First-principles data

Q: What does r2SCAN+rVV10 give for a-Zn0.42Sn0.27W0.18Si0.13O1.76 (remark: a learned potential made the glass)?
A: The electronic dielectric constant ε_el is 3.73 and the total static dielectric constant is 11.9.

Task: estimate the r2SCAN+rVV10 result for a-Zr0.88Y0.12OxNy (N/(N+O) = 0.23) (remark: a learned potential made the glass).
Answer: electronic dielectric constant ε_el 5.38 and total static dielectric constant 24.8